DFT results

[r2SCAN] zinc-blende gallium(III) phosphide, hydrogen-on-phosphorus substitution (H_P): number of unpaired electrons per defect of charge +2 = 0.0, number of unpaired electrons per defect of charge 0 = 0.0, number of unpaired electrons per defect of charge -1 = 1, number of unpaired electrons per defect of charge -2 = 0.0, H site-projected magnetic moment inside the PAW augmentation sphere, defect charge -1 = -0.01 Bohr magnetons
[DD-r2SCAN] bixbyite indium sesquioxide (space group Ia-3, #206), gallium-on-indium substitution (Ga_In), on In bonded to 6 O at 2.18 Å on average, magnetization 1 μB per cell at charge +1 and 0 μB per cell at charge 0 (remark: the host itself traps this carrier about as well): charge-state transition level (+1/0) referenced to the VBM = 0.77 eV, charge-state transition level (+1/0) under the CBM = 2.75 eV
[PBE0-D3(BJ)//ωB97X-D3(BJ)] the gas-phase dissociative electron attachment e⁻ + TaCl3(OiPr) → TaCl2(OiPr)⁻ + Cl (remark: not checked against measurements): 0 K thermochemical limit for the reaction = 3.66 eV
[optB88-vdW//r2SCAN+rVV10] GaN(0001) with every outermost Ga atom capped, 75% by OH and 25% by H2O, reaction OH* + BuSH → SBu* + H2O (BuSH = butanethiol), surface cell area 1.05 nm² (remark: r2SCAN+rVV10 missed its lab check on barriers; a lower path may exist; other bonds change too; the polar slab has an unscreened field; the slab has a lower form): ΔE‡ (from the adsorbed state) = 1.21 eV, apparent activation energy relative to the separated reactants = 0.46 eV
[r2SCAN + T-matrix and Boltzmann transport] c-silicon, substitutional calcium (Ca_Si), charge state +1, 1 unpaired electron, off-center Ca, free-carrier scattering neglected, defect concentration 1×10²⁰ cm⁻³ (remark: this method missed its lab check on dopants that give free carriers; leaves out scattering by the defect's spin or reorientation; rough, as its spin state depends on the k-points; rough, as an atom is too loosely held to be harmonic; its structure depends on the supercell's size): κ_L (300 K, defect mass perturbation only) = 152 W m⁻¹ K⁻¹, lattice thermal conductivity at 300 K with defect scattering from force-constant changes only = 43.2 W m⁻¹ K⁻¹
[PBEsol + transition-state theory with r2SCAN vibrations] the Ru vacancy on Al/Ru-terminated Os2Al3-type Ru2Al3(112), ideal cut, lowest-energy termination (remark: the same calculation in r2SCAN missed its lab check on pure metals' adatoms; a lower path may exist; this ideal face wouldn't be stable in equilibrium; uses lower magnetic states in which it wasn't relaxed): log10 of the single-defect diffusivity transverse to [-110] in cm² s⁻¹ at 300 °C = -34.4
[harmonic transition-state theory on RPBE//rev-vdW-DF2] breakdown of CH2NH2 already adsorbed on Al/Sc-terminated Al3Sc(111) into CH2* and NH2*: log10 k_fwd (s⁻¹) at 200 °C = 1.1, log10 k_fwd (s⁻¹) at 300 °C = 3.2, log10 k_fwd (s⁻¹) at 400 °C = 4.7, log10 of the reverse rate constant in s⁻¹ at 300 °C, per site at unit coverages = -5.4
[r2SCAN on r2SCAN+rVV10 geometries] bare monoclinic HfO2(001), surface O atom (bonded to H and 2 Hf; donating an H bond to O; level with the adsorbate-free surface's top heavy atom) beside reacted MeOH (split into CH3O (on Hf) and H (on O)), coverage 0.95 per nm² (remark: the surface is metastable, as it has a lower form; other products may be lower): Q_Bader of O (ground state) = -1.33 e, O Bader charge (core-hole state, incl. hole charge) = -1.00 e
[ωB97M-V//r2SCAN+rVV10] amorphous SiO2 with 4.1 OH per nm², inhibitor layer of phenol (bound by phenol + OH* → C6H5O* + H2O), 1.45 nm² cell (remark: r2SCAN+rVV10 missed its lab check on layers' densities and losses; one patch of a glass that a learned potential made; the slab has a lower form; this layer may not form): differential reaction energy per molecule between coverages of 0 and 0.7 nm⁻² = -0.36 eV, differential reaction energy per molecule between coverages of 0.7 and 1.4 nm⁻² = -0.20 eV, differential reaction energy per molecule between coverages of 1.4 and 2.1 nm⁻² = -0.08 eV, differential reaction energy per molecule between coverages of 2.1 and 2.8 nm⁻² = -0.38 eV, differential reaction energy per molecule between coverages of 2.8 and 3.4 nm⁻² = -0.26 eV, differential reaction energy per molecule between coverages of 3.4 and 4.1 nm⁻² = 0.04 eV
[r2SCAN with HSE06 band edges] hawleyite (cadmium(II) sulfide), chromium interstitial (Cr_i) (remark: a lower state may be missing; a further charge may be stable): lowest stable charge state q = 0.00 e
[r2SCAN+rVV10] vacuum-separated Hf0.5Zr0.5O2 (001) slab containing 6 cation planes and constructed from the non-centrosymmetric orthorhombic structure (space group Pca2_1), polar axis c, Hf and Zr in alternate planes, 1×2 cell, with 2 × (OH⁻ added on the positive face and H⁺ added on the negative face), doped with 1 Sr for Hf and 1 O vacancy per 53 Å² cell, dopants in the middle layers (remark: not checked against measurements; the doped film is only metastable): ΔE_sol (host + rock-salt SrO → doped host + monoclinic HfO2) = 0.116 eV per Sr
[PBE0-D3(BJ)//ωB97X-D3(BJ)] gas-phase dissociative electron attachment e⁻ + NiPr2 → NiPr + iPr⁻, parent molecule: diisopropylaminyl radical (remark: not checked against measurements): 0 K thermochemical limit for the reaction = 3.38 eV
[HSE06] tetragonal (P42/nmc) ZrO2 with Ga on 12.5% of the cation sites and Ta on 12.5% of the cation sites, stress-free, one quasi-random Zr24Ga4Ta4O64 cell (remark: not checked against measurements; the tetragonal cell is distorted, and is tetragonal only on average): direction-averaged optical permittivity = 4.62
[HSE06] B-niobia (space group C2/c, #15), ruthenium interstitial (Ru_i), atoms exchanged with reservoirs of the pure elements (remark: a lower state may be missing; a hybrid suits this metal reservoir poorly; not checked against measurements): formation energy with the Fermi level at midgap = -1.20 eV, energetically most favorable charge state, Fermi level halfway between VBM and CBM = 3 e, formation energy E_f of the defect with charge +5 for a Fermi level at the top of the valence band = -10.88 eV, formation energy E_f of the defect with charge +4 for a Fermi level at the top of the valence band = -9.38 eV, formation energy E_f of the defect with charge +3 for a Fermi level at the top of the valence band = -7.46 eV, formation energy E_f of the defect with charge +2 for a Fermi level at the top of the valence band = -5.20 eV
[r2SCAN+rVV10] vacuum-separated Hf0.5Zr0.5O2 (001) slab containing 8 cation planes and constructed from the non-centrosymmetric orthorhombic structure (space group Pca2_1), polarization along c, alternating Hf and Zr planes, 1 F⁻ adsorbed on the positive surface and as many O replaced by F on the negative surface per 26 Å² cell (remark: not checked against measurements): polar displacement in the middle of the film as a fraction of the bulk value, along the bulk displacement direction = 109 %, magnitude of the in-plane relative cation–anion displacement in the middle of the slab = 0.004 Å, polar displacement of cations relative to anions at the film center, toward the positive surface = 0.315 Å
[r2SCAN] germanium (space group Fd-3m, #227), full 60° dislocation, Burgers vector 1/2⟨110⟩, line along ⟨110⟩, glide plane (111), core structure: glide set, with a 5/7 ring and a single period, dipole array with cores 20 Å apart (remark: not checked against measurements; the cell has little or no gap, so it may not be converged; depends a little on where the elastic correction puts the line): E_c at r_0 = b = 0.283 eV/Å